Calculations on those unreacted Si-H bonds that were held in place (8 per cell) around the step SiH2Cl2(g) → SiHCl2* + H* (at two bonded surface atoms (bare Ge and bare Ge)) on otherwise H-covered Si(110) (1.3 nm² cell) with finite-field PBEsol (remark: not checked against measurements; the product may have lower forms; each bond is taken as a local mode) yield a combined infrared band strength of their stretches following the step, for polarisation normal to the surface of 42 km/mol.